First-principles data

rev-vdW-DF2 gives the dissociation of adsorbed CH2C(O)CHC(CH2)O into adsorbed CH2C(O)CHC(CH)O and H on Mo(111) (remark: this method missed its lab check) an activation barrier from the adsorbed reactant of 0.93 eV.